First-principles data

Task: estimate the PBEsol+DMFT result for K2NiF4-type distrontium ruthenate(001) (12.7 Å film).
Answer: calculated bandgap 0.00 eV

Task: estimate the HSE06 hybrid DFT result for VZnPt7 (Imm2).
Answer: calculated bandgap 0.00 eV